Simulation summary

Q: What does RPBE//rev-vdW-DF2 give for SiH* dissociation to H* and Si* on the Ru(10-15) surface?
A: The reaction barrier measured from the adsorbed reactant is 0.02 eV.

Task: estimate the HSE06 ΔSCF on r2SCAN+rVV10 geometries result for a C atom (bonded to H, O and C, and to O of the surface) of intact adsorbed MeCHO on hydroxylated monoclinic HfO2(-111), with 2.3 terminal OH and 2.3 bridging OH per nm² (coverage 0.76 per nm²) (remark: not checked against measurements; a bond of the surface opens).
Answer: core-level C 1s binding-energy shift (relative to C bonded to H, O and C in gaseous MeCHO) -1.65 eV

Q: What does ωB97M-V//ωB97X-D3(BJ) give for gaseous Nb(NEt2) (name: (diethylamido)niobium)?
A: The contribution of niobium 5s atomic orbitals to the molecular orbital holding the excess electron in the relaxed anion is 86 %, the residual weight of the relaxed anion's extra-electron orbital after projecting out the occupied free-atom shells is 9 % and the root-mean-square (RMS) radius of the orbital occupied by the extra electron in the geometry-optimized anion is 2.9 Å.

Task: estimate the LDA result for Ruddlesden-Popper Sr4Ti3O10 ((001) film at +0.5% biaxial strain, space group Cmce) (remark: not checked against measurements; its symmetry isn't settled).
Answer: energy cost of straining the stress-free cell 10.5 meV per formula unit and average in-plane stress (tensile positive) 1.6 GPa

Q: What does r2SCAN + Landauer transport give for the Cu-doped Σ7 (321)[-111] symmetric tilt grain boundary of fcc Al (substituting for Al, 3.35 solute atoms per nm²) (remark: this method missed its lab check on pure metals' clean boundaries; may not be converged)?
A: The increase in resistance-area product over the clean boundary is 0.051 fΩ m², the AR is 0.426 fΩ m², the mean electron reflection probability is 37.3 % and the Landauer conductance per unit area is 0.8761 ×10¹⁵ S/m².

Task: estimate the RPBE//rev-vdW-DF2 result for the reaction SiI3N(C(CH3)(NCH3))(CH3)* → Me-amd* + SiI3* on Si-terminated IrSi(011) (axes b < a < c) (Me-amd: N,N'-dimethylacetamidinate) (remark: the path may rise further; a lower path, on which other bonds change too, may exist; only an estimate, as no saddle converged; further bonds break past the saddle).
Answer: transition-state energy relative to the gas-phase reactant 1.27 eV

Task: estimate the transition-state theory on r2SCAN+rVV10 result for the reaction MoCl5 → MoCl4* + Cl* at a full inhibitor layer of acetylacetone (enol) (bound by Hacac → C5H7O2* + ½ H2; 3.4 per nm²), less one molecule per cell, on bare TiN(100) surface (1.78 nm² cell, gas at 10 Pa) (remark: not checked against measurements; an unconfirmed saddle; with estimated vibrations).
Answer: log10(net TOF / s⁻¹) at 250 °C, without competing reactions 4.1, log10(net TOF / s⁻¹) at 400 °C, without competing reactions 4.1 and log10(net TOF / s⁻¹) at 550 °C, without competing reactions 4.0

Q: What does LAK on r2SCAN geometries give for a Ga atom (neighbours O at 1.82, 1.82 and 1.89 Å; nearest metal In at 2.81 Å; 1.9 Å from the defect) with the most spin in its sphere at an O vacancy holding one H (charge 0; as H on metal; the missing O was bonded to 2 In, 1 Ga and 1 Zn; nearest metals Zn at 1.9 Å, Ga at 1.9 Å, In at 2.0 Å, In at 2.4 Å and Zn at 3.2 Å) in amorphous InGaZnO4 generated with a cooling rate of 3 K/ps (remark: a learned potential made the glass; it may ionize in a larger cell; this form is never the stable one in HSE06)?
A: The local s spin magnetization inside the PAW sphere is 0.070 electrons, the p-electron spin moment of the atom within its PAW sphere is 0.096 electrons and the d-orbital spin population in the atom's PAW sphere is 0.014 electrons.

Q: What does HSE06-D3(BJ)//r2SCAN+rVV10 give for the etch step F2(g) → F (on a further H) + F (on a further N), with the surface's N-H parted, which frees HF (the first reaction of F2 near the Si-N back bond of (*N)SiF3; once the site has reacted with 2 HF) on amorphous Si3N4 terminated with 4.3 F atoms and 4.3 NH groups per nm² (at a site with one Si that starts bonded to F at 1.57, F at 1.58, F at 1.58 and N at 1.67 Å, 1.16 nm² cell) (remark: not checked against measurements; its edge-sharing tetrahedra may be unusually reactive; one patch of a glass that a learned potential made; one site of one small amorphous model; the surface is metastable, as it has a lower form)?
A: The ΔE_rxn from isolated reactants to product is -1.35 eV.

Q: What does CCSD(T)//ωB97X-D3(BJ) give for gaseous HfHCl2 (name: dichlorohydridohafnium) (remark: not checked against measurements)?
A: The ionization energy without geometry relaxation is 7.95 eV, the adiabatic ionisation potential (AIP) is 7.58 eV, the vertical EA is 1.13 eV, the adiabatic electron affinity EA_ad is 1.19 eV and the first VDE of the corresponding monoanion is 1.27 eV.

Q: What does HSE06 on r2SCAN+rVV10 geometries give for Al-substituted polar orthorhombic Hf0.5Zr0.5O2 with Al on 6.25% of cation sites and 1.56% of the O sites vacant to compensate it ((111) film at +2% biaxial strain, one quasi-random Hf15Zr15Al2O63 cell, lowest unconstrained path found for polarization reversal in 32 formula units) (remark: not checked against measurements)?
A: The energy barrier for polarization reversal is 25.1 meV per formula unit.

Task: estimate the r2SCAN+rVV10 result for Zr(OtBu)4 adsorbed on hydroxylated α-Al2O3(0001), with 15.3 bridging OH per nm² (coverage 0.73 per nm², intact).
Answer: net Bader charge of the adsorbate 0.01 e and vacuum level shift upon adsorption -0.10 eV

Q: What does r2SCAN-D4//ωB97X-D3(BJ) give for S⁻ formation from gas-phase CoS by electron attachment with loss of atomic Co (remark: not checked against measurements)?
A: The thermodynamic threshold (T = 0 K) is 1.82 eV.

Q: What does r2SCAN give for C_i at the fcc Ir asymmetric Σ75 (3 -4 0)/(2 -11 10) GB (52.2° misorientation) (site ranked 2 of 160 from the most stable by a learned potential, 0.9 solute atoms per nm²)?
A: The shortest C–Ir interatomic distance is 1.93 Å, the net atomic charge of the C solute from Bader analysis is -0.48 e and the Voronoi cell volume of the C solute is 11.2 Å3.

Task: estimate the LDA result for the perovskite polymorph of SrTiO3 ((111) film at +1% biaxial strain, space group Cc, pseudocubic axes a ≤ b ≤ c, single domain at 0 K and fixed strain) (remark: the same calculation in r2SCAN+rVV10 missed its lab check; a very soft mode makes the permittivity uncertain normal to the film; functionals disagree over twofold along one direction; functionals disagree on how polar it is; the cell is polar, so this may be a frozen ferroelectric's response; omits the quantum motion that keeps real SrTiO3 non-polar).
Answer: smallest principal value of the zero-frequency dielectric tensor 398, middle eigenvalue of the static dielectric tensor 940 and largest principal static dielectric constant 1390

Task: estimate the BEEF-vdW on rev-vdW-DF2 geometries result for an ordered monolayer of the thiol C18H38S (R-SH → RS* + H*, R = octadecyl, H* on a surface anion) on bare rutile SnO2(110) (remark: not checked against measurements; sensitive to the slab's thickness; a small difference, which magnifies errors; at one density or more, the slab's gap closes, so charge may pass between its sides).
Answer: differential reaction energy per molecule from 3.11 to 4.66 molecules/nm² (negative = favorable) -0.7 eV

Task: estimate the PBE0-D3(BJ)//ωB97X-D3(BJ) result for neutral loss of NH2 on electron ionization of gaseous Ge(NH2)3 (products: Ge(NH2)2⁺ + NH2 + 2 e⁻) (remark: not checked against measurements).
Answer: thermodynamic threshold (T = 0 K) 10.04 eV

Task: estimate the PBEsol on r2SCAN geometries result for dissolved Al in MoC in P-6m2 (rich limits set by the pure elements or spontaneous vacancies, ignoring other compounds) (remark: the same calculation in r2SCAN missed its lab check; this route is in doubt).
Answer: activation energy for C-vacancy-mediated diffusion at equilibrium under Mo-rich conditions, referenced to the most stable site 5.66 eV and C-rich equilibrium activation enthalpy of diffusion via V_C, with its most stable site as the zero of energy 7.01 eV

Task: estimate the transition-state theory on r2SCAN+rVV10 result for the reaction O-H* + HfI4 → O-HfI3* + HI at a full inhibitor layer of butylphosphonic acid (bound by BuPO3H2 + OH* → PC4H10O3* + H2O; 3.4 per nm²), less one molecule per cell, on non-crystalline SiO2 with 4.1 surface OH groups per square nanometer (1.45 nm² cell, gas at 10 Pa) (remark: not checked against measurements; an unconfirmed saddle; one patch of a glass that a learned potential made; the slab has a lower form; with estimated vibrations).
Answer: log10 of the prefactor of the reaction from the adsorbed state in s⁻¹ at 250 °C 13.1 and log10[k(250 °C)/s⁻¹] for the adsorbed precursor state reacting -1.3

Task: estimate the rev-vdW-DF2 result for SiCH3 on the silicon-terminated (021) surface of C49-phase TiSi2 (lattice parameters a < c < b).
Answer: net Bader charge of the adsorbate -0.08 e, ΔWF on adsorption, 1.36 nm² per adsorbate -0.37 eV and harmonic ν_max of the adsorbate 3027 cm⁻¹

Q: What does HSE06 on r2SCAN geometries give for an O atom (bonded to 2 In and 1 Ga; 3.00 Å from the defect) at interstitial H (charge +1; as a hydroxyl; nearest metals Zn at 2.5 Å, In at 2.6 Å, In at 2.9 Å, In at 3.1 Å and Ga at 3.2 Å) in amorphous multicomponent oxide with In, Ga and Zn cations in a mole ratio of 4:2:3 (remark: such values missed their lab check; a learned potential made the glass)?
A: The ¹⁷O quadrupole coupling constant (C_Q) is 4.21 MHz.

Task: estimate the harmonic transition-state theory on r2SCAN+rVV10//rev-vdW-DF2 result for Br atom transfer from adsorbed AlBrI to the Al-terminated Al3Ti(110) surface, leaving AlI* (remark: the same calculation in rev-vdW-DF2 missed its lab check on barriers).
Answer: log10 of the forward rate coefficient in s⁻¹ at 200 °C 8.5, log10 of the forward rate coefficient in s⁻¹ at 300 °C 9.2, log10 of the forward rate coefficient in s⁻¹ at 400 °C 9.7 and log10 of the reverse rate constant in s⁻¹ at 300 °C, per site at unit coverages 12.1

Task: estimate the HSE06 result for interstitial F next to interstitial H in monoclinic ZrO2 in P21/c (charge -1, spin 1/2, about C1 symmetry, nucleus: Zr with 7 O at 2.06 to 2.28 Å, 3.34 Å from the atom with the most spin) (remark: hardly checked against measurements for such a metal; this charge is never the stable one; much of the isotropic part may be the PAW potential's error; the isotropic part is numerically unsure by about 3 MHz; the orbital term is left out, and may be large; the isotropic part lacks core polarization).
Answer: isotropic ⁹¹Zr HFCC 7.46 MHz

Q: What does B2GP-PLYP-D3(BJ)//ωB97X-D3(BJ) give for the gas-phase dissociation RuCpEt → RuEt + Cp (remark: not checked against measurements; a species has a lower, rearranged form)?
A: The dissociation energy at 0 K is 4.54 eV.

Task: estimate the optB88-vdW//rev-vdW-DF2 result for AlH(CH3)2Cl on Al-terminated RuAl(100) (remark: the same calculation in rev-vdW-DF2 missed its lab check).
Answer: formation energy relative to Al(s), CH4(g), HCl(g) and H2(g) -2.38 eV

Task: estimate the rev-vdW-DF2 result for gaseous AlC9H16NO, the monomer of Al2(C7H10NO)2(Me)4 (C7H10NO has SMILES [O-]N=C1CC2CCC1C2) (from the crystal with space group C2/c, 2 formula units per primitive cell).
Answer: total dipole moment 3.80 D

Task: estimate the r2SCAN-D4/SMD//B3LYP-D4 with 12 explicit outer waters result for the aqueous-phase complexation reaction Ti(OH)4(H2O)2 + C2H8O7P2 ⇌ TiO(C2H6O7P2)(H2O)3 + 2 H2O (ligand, in any protonation state: 1-hydroxyethane-1,1-diphosphonate) (remark: not checked against measurements, and ωB97M-V/SMD's mean absolute error on binding constants is 1.8 log units).
Answer: base-10 logarithm of the equilibrium constant at 25 °C 10.1

Task: estimate the LAK on r2SCAN geometries result for an O atom (bonded to 1 Ga and 2 Zn; 2.68 Å from the defect) at interstitial H (charge -1; as a hydroxyl; nearest metals In at 2.6 Å, In at 2.7 Å, Zn at 2.8 Å, Ga at 2.8 Å and Zn at 3.2 Å) in amorphous multicomponent oxide with In, Ga and Zn cations in a mole ratio of 2:1:1 (remark: such values missed their lab check; a learned potential made the glass; it may ionize in a larger cell; metals trap two of the electrons, and in HSE06 such forms are almost never as stable as charge +1).
Answer: ¹⁷O quadrupole coupling constant (C_Q) 5.25 MHz

Q: What does HSE06 give for the arsenic interstitial (As_i) in ZrHfO4 in P2_1, no. 4 (an ordered alloy)?
A: The nearest-neighbour distance dNN of As (neighbour: O), charge +5 is 1.79 Å, the nearest-neighbour distance dNN of As (neighbour: O), charge +3 is 1.72 Å, the nearest-neighbour distance dNN of As (neighbour: O), charge +1 is 1.83 Å and the nearest-neighbour distance dNN of As (neighbour: O), charge -1 is 1.85 Å.

Task: estimate the ωB97M-V/SMD//B3LYP-D4 with no outer waters result for aqueous [Sn(HO2)(OH)4(H2O)]⁻ (octahedral, singlet, ligand bound by 1 O, protonated at O; ligand, in any protonation state: peroxide).
Answer: Wiberg bond order between tin and the coordinating oxygen of the ligand 0.47, min. Sn–O(hydroxo) Wiberg bond order (WBO) 0.51, maximum tin–hydroxide bond order (Wiberg) 0.58 and Sn–OH₂ bond order (Wiberg) 0.23

Task: estimate the ωB97M-V without VV10//ωB97X-D3(BJ) result for gaseous TiCp2 (name: bis(cyclopentadienyl)titanium).
Answer: total dipole moment 0.00 D

Task: estimate the HISS result for an interstitial O2 molecule in amorphous In-Ga-Zn oxide (In:Ga:Zn = 5:1:6) (at a site beside a void where it rests at charge 0 as a triplet O2 molecule, with O bonded to no metal, and O bonded to In at 2.60 Å, Fermi level at the conduction band minimum, against O2 gas) (remark: a learned potential made the glass; not checked against measurements, and a related check on crystals missed; without dispersion; one site in one model).
Answer: charged-state formation energy (q = 0) 1.21 eV, charged-state formation energy (q = -1) -0.02 eV and charged-state formation energy (q = -2) -0.59 eV